Calculated properties

## alpha-Al2O3 (space group R-3c), interstitial N, charge +2, spin 1/2, about C1 symmetry, nucleus: Al with 6 O at 1.84 to 2.03 Å, 2.6 Å from the atom with the most spin
r2SCAN on HSE06 geometries results
remark: a lower, rearranged state exists
²⁷Al quadrupolar coupling constant: 4.68 MHz
Voronoi spin population of the atom: 0.005 electrons

## wurtzite aluminum nitride (space group P63mc, hexagonal), C interstitial defect (C_i), charge +3, spin 1/2, about C3v symmetry, nucleus: Al with 4 N at 1.87 to 1.92 Å, 3.94 Å from the atom with the most spin, mean of 3 alike
r2SCAN on HSE06 geometries results
remark: this charge is never the stable one; a lower, rearranged state exists
²⁷Al quadrupolar coupling constant: 3.90 MHz
Voronoi spin population of the atom: 0.002 electrons